| Formula | Symmetry | System | Method | Remark | Solution energy of Bi relative to bulk Bi and bulk Si [eV] |
|---|---|---|---|---|---|
| nickel disilicide | Fm-3m | bismuth-on-silicon substitution | PBEsol on r2SCAN geometries | not checked against measurements | 2.95 |